Calculated properties

Calculations on AlInSbBi in Pmm2 with PET-OMAD-S+D3(BJ) (machine-learned potential) yield a compression modulus of 47 GPa.
With PBEsol, we obtain for silver dithionate in P21/m a compression modulus of 51 GPa.